crystal, symmetry, functional, compression modulus [GPa]
As2 Cl9 Cs2 Rb1, No. 164, r2SCAN+rVV10, 18
Ge1 O3 Sc1, No. 162, DFT (r2SCAN), 121